Computed values

When Be1 Te2 Zn1 in R3m (biaxial ε∥ = +1.5%, (0001) plane) is calculated with DD-PBE0, the theoretical min. direct gap is 2.680 eV.